DFT results

With HSE06 hybrid DFT, we obtain for Ni$_{As}$ (8-fold site) in As$_{2}$Nb (C2/m, No. 12) (1 in 24) a substitution energy of 2.6 eV.